DFT results

compound  symmetry  system  method  calculated band gap [eV]
VSn3S8 (vanadium tin sulfide)  P2/m, No. 10  -2.4% uniaxial strain along [010], other dimensions held  PBE+D3(BJ)  0.00